Computed values

HgZnSe₂ (Cm, No. 8) by Stillinger-Weber (force field) => energy relative to the Cm order with 58% unlike pairs 9.003 meV/atom